rev-vdW-DF2 run on RuH* + H* → Ru* + H₂* step on the Al-terminated (100) facet of RuAl (remark: the saddle is only one stage's, and another may be higher; DFT didn't follow the whole path) finished: ruthenium-hydrogen distance in the activated complex (bond being broken) = 1.68 angstrom, d(H–H) at the saddle point for the bond being formed = 1.25 angstrom, modulus of the imaginary harmonic frequency of the transition structure on a rigid slab = 740 cm⁻¹, net Bader charge on the adsorbate in the activated complex = -1.87 e, ZPVE correction to the forward barrier height = -0.05 eV